{"compound": "FrScS2", "space_group": "P63/mmc", "method": "HSE06", "computed smallest direct gap [eV]": 3.060, "hole mass (harmonic mean over directions) [m_e]": 0.592, "shear modulus (Hill average) [GPa]": 29.75, "Young's modulus (Hill average) [GPa]": 74.32, "elastic constant C11 [GPa]": 89.78, "elastic constant C12 [GPa]": 30.07}